According to HSEsol, Ni5Ta (space group #216) (uniaxial [111] strain of +1.2%) has a density of states within about 0.2 eV of the Fermi level of 0.429 states/eV per atom, an energy relative to the unstrained cell of 1.103 meV/atom and a uniaxial stress, positive in tension of 3.209 GPa.

At the vdW-DF3-opt1 level, WRu2Zn (space group Fm-3m) shows a density of states within about 0.2 eV of the Fermi level of 0.158 states/eV per atom and a mean Fermi velocity of 5.126 10⁵ m/s.

According to rVV10, Nb4CN3 (space group Pm) has a density of states within about 0.2 eV of the Fermi level of 0.487 states/eV per atom.

At the PBEsol level, NiCoSi2 (space group #99) (in the PtNiSi2 lattice) shows a density of states within about 0.2 eV of the Fermi level of 0.629 states/eV per atom, a mean Fermi velocity of 2.565 10⁵ m/s, a spin polarisation near the Fermi level of -42.32 %, a largest spin moment on one atom of 0.231 μB, a Drude plasma energy (mean over directions) of 3.749 eV and a Drude plasma energy (in the basal plane) of 3.560 eV.

At the r2SCAN level, ZnCoB (space group P4/nmm) shows a density of states within about 0.2 eV of the Fermi level of 0.207 states/eV per atom, a Drude plasma energy (mean over directions) of 4.036 eV, a Drude plasma energy (in the basal plane) of 4.367 eV, a Drude plasma energy (along c) of 3.274 eV, a resistivity times mean free path, ρλ (mean over directions) of 18.24 10⁻¹⁶ Ω m² and a resistivity times mean free path, ρλ (in the basal plane) of 16.54 10⁻¹⁶ Ω m².

At the BEEF-vdW level, Mn2InP2 (space group Cmmm) (remark: not the ground state) shows a density of states within about 0.2 eV of the Fermi level of 0.708 states/eV per atom, a spin polarisation near the Fermi level of 26.80 % and a largest spin moment on one atom of 1.990 μB.

According to HSE06, InN (space group P-6m2) has a density of states within about 0.2 eV of the Fermi level of 0.056 states/eV per atom.

According to LDA, TiMo2Te6 (space group #148) (in the Hf2TiTe6 lattice) has a density of states within about 0.2 eV of the Fermi level of 0.910 states/eV per atom and a largest spin moment on one atom of 0.006 μB.

At the HISS level, Ag2Hf (space group #129) (remark: doubtful) shows a density of states within about 0.2 eV of the Fermi level of 0.227 states/eV per atom.

At the optB88-vdW level, Au4AgSn3 (space group Pmm2) (remark: doubtful: it relaxed to a cell whose proportions differ from the given one's by over 8%) shows a density of states within about 0.2 eV of the Fermi level of 0.379 states/eV per atom.

At the r2SCAN level, NiPdO2 (space group #166) (-0.5% biaxial strain parallel to (0001)) shows a density of states within about 0.2 eV of the Fermi level of 0.575 states/eV per atom, a mean Fermi velocity of 3.123 10⁵ m/s, an energy relative to the unstrained cell of 0.551 meV/atom and a mean in-plane stress, positive in tension of -1.735 GPa.

According to HSE12s, Rh4NbTa3 (space group #139) has a density of states within about 0.2 eV of the Fermi level of 0.631 states/eV per atom.

At the LDA level, Pd2AgSn (space group P4/mmm) (on the lattice of Au2AgSn) shows a density of states within about 0.2 eV of the Fermi level of 0.413 states/eV per atom.

According to r2SCAN, InY2 (space group #194) (+2.4% axial strain along [1-100] at fixed cross-section) has a density of states within about 0.2 eV of the Fermi level of 1.251 states/eV per atom, an energy relative to the unstrained cell of 4.177 meV/atom and a uniaxial stress, positive in tension of 1.979 GPa.

According to r2SCAN, PbSi3CGe3 (space group Pmm2) has a density of states within about 0.2 eV of the Fermi level of 0.009 states/eV per atom.

According to PBEsol, VSb2 (space group #140) (-3% biaxial strain parallel to (110)) has a density of states within about 0.2 eV of the Fermi level of 0.762 states/eV per atom, an energy relative to the unstrained cell of 28.35 meV/atom and a mean in-plane stress, positive in tension of -8.348 GPa.

According to LDA (VWN), In2Rh4NbTa3 (space group #38) has a density of states within about 0.2 eV of the Fermi level of 0.770 states/eV per atom.

According to HSE06, NiPd2 (space group #139) has a density of states within about 0.2 eV of the Fermi level of 0.297 states/eV per atom, a spin polarisation near the Fermi level of -34.84 % and a largest spin moment on one atom of 1.360 μB.

At the r2SCAN level, Cu3Au (space group #194) shows a density of states within about 0.2 eV of the Fermi level of 0.314 states/eV per atom.

According to HSE06, GaNi2Ta (space group #123) (in the VNi2Ga lattice) has a density of states within about 0.2 eV of the Fermi level of 0.529 states/eV per atom and a mean Fermi velocity of 5.676 10⁵ m/s.

At the r2SCAN level, FeCrW2 (space group #225) shows a density of states within about 0.2 eV of the Fermi level of 0.497 states/eV per atom, a spin polarisation near the Fermi level of 7.87 % and a largest spin moment on one atom of 2.171 μB.

According to HISS+SOC, Al2BaSi2 (space group #164) has a density of states within about 0.2 eV of the Fermi level of 0.041 states/eV per atom.

At the HISS level, Al2CuNiCo (space group #156) (shear strain of +1.5% between the [0001] and [1-100] directions) shows a density of states within about 0.2 eV of the Fermi level of 0.342 states/eV per atom, an energy relative to the unstrained cell of 0.434 meV/atom and a shear stress of 0.734 GPa.

At the r2SCAN level, SnNbS2Se2 (space group #164) shows a density of states within about 0.2 eV of the Fermi level of 0.358 states/eV per atom.